| Formula | Space group | Method | Result | lab value |
|---|---|---|---|---|
| monoclinic Li$_{4}$Mn$_{3}$Cr(PO$_{4}$)$_{4}$ | Pm, monoclinic | r2SCAN+U | average Bader charge of Li 0.91 e; average Bader charge of Mn 1.60 e; average Bader charge of Cr 1.55 e; average Bader charge of P 3.86 e; average Bader charge of O -1.59 e | - |
| orthorhombic CuPd$_{2}$F$_{11}$ | Ibam, orthorhombic | hybrid DFT (HSE06) | calculated band gap 0.00 eV | - |
| orthorhombic Y$_{2}$ZrRu$_{3}$ | Cmmm, orthorhombic | DFT (r2SCAN) | yttrium 4d density of states at the Fermi energy per eV per yttrium atom 0.35; zirconium 4d density of states at the Fermi energy per eV per zirconium atom 0.40; ruthenium 4d density of states at the Fermi energy per eV per ruthenium atom 0.39 | - |
| tetragonal YPt$_{3}$Ga$_{4}$ | P4/mmm, tetragonal | DFT (r2SCAN) | absorption cross section per unit volume of a small sphere in water from 400 to 700 nm 26 μm²/μm³; absorption cross section per unit volume of a small sphere in water from 700 to 1350 nm 3.5 μm²/μm³ | - |
| Tl2NpTe2O8 | P-1 | r2SCAN+U | average Bader charge of Tl 0.79 e; average Bader charge of Np 2.90 e; average Bader charge of Te 2.33 e; average Bader charge of O -1.14 e | - |
| monoclinic C$_{18}$H$_{14}$ClF$_{3}$O$_{2}$ | P2$_{1}$, monoclinic | r2SCAN+rVV10 | conduction-band effective mass 2.80 m_e | - |
| orthorhombic SrInAl | Pnma, orthorhombic | DFT (r2SCAN) | interband part of Im ε(ω) at a photon energy of 0.5 eV 22; interband part of Im ε(ω) at a photon energy of 0.75 eV 23; interband part of Im ε(ω) at a photon energy of 1 eV 28; interband part of Im ε(ω) at a photon energy of 1.25 eV 27; interband part of Im ε(ω) at a photon energy of 1.5 eV 26; interband part of Im ε(ω) at a photon energy of 2 eV 31 | - |
| orthorhombic Co$_{2}$Si | Pbcm, orthorhombic | DFT (r2SCAN) | E$_{f}$ -0.25 eV/atom | Co2Si (Co2Si type, orthorhombic, Pnma): formation enthalpy = -27.6 kcal/mol, or -0.399 eV/atom |
| Ca2MnWO6 | R3 | r2SCAN+U | Pugh's ductility index (B/G) 2.21; longitudinal acoustic velocity 5.97 km s⁻¹; shear-wave speed c$_{s}$ 3.17 km s⁻¹; Debye sound velocity v$_{D}$ 3.54 km s⁻¹; Debye temperature 456 K; κ$_{ph}$,min 1.3 W/m-K | - |
| tetragonal Ag$_{2}$FeI$_{4}$ | I$\bar{4}$2m, tetragonal | r2SCAN+U+rVV10 | electric field gradient (EFG) V$_{zz}$ at silver nuclei -1.28 ×10²¹ V/m²; electric field gradient asymmetry η at the silver nucleus 0.00; electric field gradient (EFG) V$_{zz}$ at iron nuclei 20.5 ×10²¹ V/m²; electric field gradient asymmetry η at the iron nucleus 0.00; electric field gradient (EFG) V$_{zz}$ at iodine nuclei -17.5 ×10²¹ V/m²; electric field gradient asymmetry η at the iodine nucleus 0.71 | - |
| trigonal Ba$_{3}$SrSi$_{2}$O$_{8}$ | P$\bar{3}$m1, trigonal | hybrid DFT (HSE06) | calculated band gap 6.17 eV | - |
| tetragonal Sr$_{2}$Pt$_{3}$Sn$_{4}$Ge | P$\bar{4}$m2, tetragonal | DFT (r2SCAN) | occupation n_5d per Pt atom 9.2; DOS-weighted average of E − E$_{F}$ over occupied Pt 5d states -3.43 eV; occupation n_5s per Sn atom 1.5; DOS-weighted average of E − E$_{F}$ over occupied Sn 5s states -7.71 eV; occupation n_5p per Sn atom 2.9; DOS-weighted average of E − E$_{F}$ over occupied Sn 5p states -3.32 eV | - |
| α-Bi$_{2}$O$_{2}$(SeO$_{3}$) | - | r2SCAN shifted to the HSE06 gap + spin-orbit coupling | long-wavelength refractive index 2.22; ε$_{∞}$ 4.92; index of refraction at 589 nm 2.31; birefringence in the long-wavelength limit 0.081; birefringence Δn at 589 nm 0.095; constringence 19 | - |
| orthorhombic CaLaPdZn | Amm2, orthorhombic | DFT (r2SCAN) | interband part of Im ε(ω) at a photon energy of 0.5 eV 95; interband part of Im ε(ω) at a photon energy of 0.75 eV 71; interband part of Im ε(ω) at a photon energy of 1 eV 40; interband part of Im ε(ω) at a photon energy of 1.25 eV 26; interband part of Im ε(ω) at a photon energy of 1.5 eV 18; interband part of Im ε(ω) at a photon energy of 2 eV 12 | - |
| trigonal Sr$_{3}$Al$_{2}$HfO$_{8}$ | P$\bar{3}$m1, trigonal | DFT (r2SCAN) | V/N 13.8 Å3/atom | - |
| triclinic C$_{13}$H$_{12}$Br$_{2}$N$_{4}$OZn | P$\bar{1}$, triclinic | r2SCAN+rVV10 | occupation n_2p per N atom 3.3; VBM-referenced center of mass of the occupied N 2p partial DOS -4.94 eV; occupation n_1s per H atom 0.6; VBM-referenced center of mass of the occupied H 1s partial DOS -6.13 eV; occupation n_4p per Br atom 5.7; VBM-referenced center of mass of the occupied Br 4p partial DOS -1.31 eV | - |